K<sub>4</sub>Ta<sub>3</sub>NbO<sub>12</sub> (space group Im-3m, no. 229), +2% biaxial strain in the (111) plane
functional: HSE06 hybrid DFT
calculated band-gap energy: 3.1 eV

CrSnS<sub>2</sub> (space group R-3m, no. 166), spins parallel
functional: WC
magnetic moment: 0.7 μB/atom

PuRu<sub>2</sub>Si<sub>2</sub> (space group Fmmm, no. 69), +1.2% biaxial strain in the (001) plane
functional: optB86b-vdW
remark: not the ground state
density of states N(E) averaged over approximately E<sub>F</sub> ± 0.4 eV: 1.658 states/eV per atom
largest atomic spin magnetic moment: 4.878 μB

B20 cobalt monosilicide, +1% uniaxial strain along [111]
functional: OFR2
energy relative to the unstrained structure: 0.910 meV/atom
uniaxial normal stress (compression negative): 3.187 GPa

Sc<sub>2</sub>InGaN<sub>4</sub> (space group Ima2, no. 46)
functional: HSE06 hybrid DFT
ΔE<sub>f</sub>: -1.0 eV per atom

C<sub>12</sub>H<sub>4</sub>F<sub>4</sub>At<sub>2</sub>O<sub>2</sub> (space group P-1, no. 2)
functional: PET-MAD-S 1.6+D3(BJ) (machine-learned potential)
volume: 14 A^3/atom

AsInPbCl6 (space group P312), on the lattice of ScInPbCl6
functional: HSE06 hybrid DFT
calculated minimum direct band gap: 2.939 eV

SrSnS<sub>2</sub> (space group Amm2, no. 38)
functional: HSE06 hybrid DFT
calculated minimum direct band gap: 1.024 eV

ErZnSn (space group P6<sub>3</sub>/mmc, no. 194)
functional: DFT (PBEsol)
volume: 22 A^3/atom

Rb2CdGeSe4 (space group I-4)
functional: r2SCAN meta-GGA
directional harmonic mean hole mass ⟨1/m<sub>h</sub>*⟩⁻¹: 0.806 m₀

NbAlW<sub>2</sub>Ru<sub>4</sub>Co<sub>8</sub> (space group I4mm, no. 107)
functional: r2SCAN meta-GGA
density: 11.51 g cm⁻³
mean nearest-neighbor separation: 2.520 angstrom
a: 5.196 angstrom
unit-cell parameter c: 14.56 angstrom
average distance from the Al site to its 12 nearest neighbors: 2.590 angstrom

V<sub>4</sub>W<sub>3</sub> (space group R-3m, no. 166)
functional: r2SCAN meta-GGA
density: 12.48 g cm⁻³
mean nearest-neighbor separation: 2.639 angstrom
a: 4.335 angstrom
unit-cell parameter c: 18.53 angstrom
average distance from the W site to its 8 nearest neighbors: 2.650 angstrom